CaO5PbSTi2 (space group Amm2, #38) was studied in HSEsol (remark: doubtful: it includes the strain energy of another functional's geometry), where its energy of mixing ΔE_mix (reference states: Pb2Ti2O5S and Ca2Ti2O5S, both in space group Amm2) equals 16.74 meV atom⁻¹.